Simulation summary

At the r2SCAN, with a core hole level, RbRh2P2 (space group I4/mmm) (element: Rh) shows a site-averaged rhodium 3d5/2 XPS binding energy calculated with a core hole of 308.12 eV and a span of 3d5/2 XPS binding energies over all rhodium sites of 0.00 eV.